{"compound": "Ca1 Cu2 Se2", "space_group": "P-3m1, trigonal", "method": "OFR2", "mean atomic volume [A^3/atom]": 19.0}